Computed values

Task: estimate the r2SCAN meta-GGA result for the (211) surface of Ir3Ge7 (Im-3m) (ending in half a plane of Ge over 2 Ge).
Answer: work function 4.71 eV

Q: What does r2SCAN meta-GGA give for the (100) surface of Mg5Al7O16 (P2/m) (ending in half a plane of O over MgAl, 2 O and Mg2Al2O4)?
A: The work function is 5.83 eV.